Compound, Method, Remark, Result
stepped Rh(100) surface with a single Pt adatom at a close-packed step, transition-state theory on PBEsol, the same calculation in r2SCAN+rVV10 missed its lab check on barriers, single-path rate of terrace migration by hopping at 25 °C 7e-07 s⁻¹; single-path rate of terrace migration by hopping at 100 °C 0.0037 s⁻¹; single-path rate of terrace migration by hopping at 250 °C 63 s⁻¹; single-path rate of terrace migration by hopping at 400 °C 14000 s⁻¹
Zn monomer at an A step (square microfacet) on Pd(111), transition-state theory on PBEsol, "the same calculation in r2SCAN+rVV10 missed its lab check on barriers; only a scale, as the barrier is under 3 kT", single-path rate of terrace migration by hopping at 250 °C 1.3e+11 s⁻¹; single-path rate of terrace migration by hopping at 400 °C 2.4e+11 s⁻¹